1. PuPdBa2O6 (R-3, rhombohedral): r2SCAN+U palladium site moment 0.11 μB, plutonium site moment 3.42 μB
2. Pd7Fe (I4/mmm, tetragonal): r²SCAN iron site moment 3.58 μB